InGa<sub>3</sub>N<sub>4</sub> (Cm, monoclinic) was studied in r²SCAN, where its lattice dilation term of the bandgap temperature coefficient at 300 K equals -0.08 meV/K, its lattice expansion contribution to the zero-point renormalization of the band gap equals -38 meV and its band gap shift at 300 K due to zero-point and thermal lattice expansion equals -49 meV.